Computed values

With DFT-PBEsol, we obtain for Ga2Co3Ge in Cmmm (spins alternating (100) planes) a net moment of 0.0 μB per atom. Calculations on MgAu4Ca5 in P4/mmm with SevenNet-0 (machine-learned potential) yield a volume of 26 Å³ per atom.